According to r²SCAN, Hf3In3Al2 (P-62m, no. 189) has a formation energy from the elements of -0.27 eV/atom.

According to BLYP, SrNb2O6 (Pbam, no. 55) (remark: doubtful: it includes the strain energy of another functional's geometry) has a formation energy from the elements of -2.89 eV/atom.

At the LAK level, SrScPd2Al (I-4m2, no. 119) shows a formation energy from the elements of -0.66 eV/atom.

According to HSE, Ba3Ag2Cd2As4 (P-3m1, no. 164) has a formation energy from the elements of -0.86 eV/atom.

Experimentally, Cu2In (η, P63/mmc) has a formation enthalpy of -24 kJ/mol. According to HSE, Cu2In (C2/c, no. 15) has a formation energy from the elements of -0.01 eV/atom.

According to r²SCAN, TiNb3Si8 (Cm, no. 8) has a formation energy from the elements of -0.43 eV/atom.

According to r²SCAN, ScTiB4 (P6/mmm, no. 191) (superlattice with 2/2 periodicity) has a formation energy from the elements of -1.01 eV/atom.

According to PET-OMat-S (machine-learned potential), HfNb2Mn3 (P4/mmm, no. 123) has a formation energy from the elements of -0.16 eV/atom.

At the GGA-PBEsol level, MgNiCu (Imma, no. 74) shows a formation energy from the elements of -0.16 eV/atom.

At the r²SCAN level, TlInO2 (R-3m, no. 166) shows a formation energy from the elements of -1.37 eV/atom.

According to SevenNet-0 (machine-learned potential), AgNiP (P-6m2, no. 187) (remark: doubtful: it relaxed to a cell whose proportions differ from the given one's by over 8%) has a formation energy from the elements of -0.12 eV/atom.

According to HSE, Ba2CaB2Se5S (P1, no. 1) has a formation energy from the elements of -1.33 eV/atom.

According to MACE-MPA-0 (machine-learned potential), Pd2AuAgSn (P3m1, no. 156) has a formation energy from the elements of -0.21 eV/atom.

At the LDA level, Cd3PbTe4 (Pmm2, no. 25) shows a formation energy from the elements of -0.26 eV/atom.

At the r²SCAN level, Nb2TaMo3 (P2/m) shows a formation energy from the elements of -0.09 eV/atom.

According to SCAN, Cs2AlH5 (P4/mmm, no. 123) (remark: doubtful: it includes the strain energy of another functional's geometry) has a formation energy from the elements of -0.33 eV/atom.

According to PBEsol+D3, Li2CdSnSe2Te2 (C2, no. 5) has a formation energy from the elements of -0.63 eV/atom.

At the optB86b-vdW level, BaMg2PtSi (I4mm) shows a formation energy from the elements of -0.60 eV/atom.

At the TM level, NbRuPdCu (Pmmm, no. 47) shows a formation energy from the elements of -0.21 eV/atom.

At the RPA@r²SCAN level, GaNbO4 (I-4m2, no. 119) shows a formation energy from the elements of -2.42 eV/atom.

According to HSE, InLa2Zn3Al4 (P-4m2) has a formation energy from the elements of -0.48 eV/atom.

According to PET-MAD-S 1.6 (machine-learned potential), LiAgSc2S4 (I-4, no. 82) has a formation energy from the elements of -1.58 eV/atom.

According to PET-OMat-S (machine-learned potential), Ca2HfZrP4 (P2/m, no. 10) has a formation energy from the elements of -1.28 eV/atom.

At the r²SCAN level, ScInN2 (P4/nmm, no. 129) shows a formation energy from the elements of -1.06 eV/atom.